Computed values

Calculations on MoCrGa2O6 in #15 with r2SCAN+U shifted to the HSE06 gap yield a refractive index at long wavelengths of 2.06, an electronic permittivity of 4.23, a refractive index at 589 nm of 2.12, a birefringence at long wavelengths of 0.082, a birefringence at 589 nm of 0.091 and a Abbe number of 23. Calculations on Ag2HF3 in #2 with r2SCAN shifted to the HSE06 gap yield a refractive index at long wavelengths of 1.73, an electronic permittivity of 3.00, a refractive index at 589 nm of 1.77, a birefringence at long wavelengths of 0.089, a birefringence at 589 nm of 0.104 and an onset of direct absorption at 1 per μm of 3.20 eV.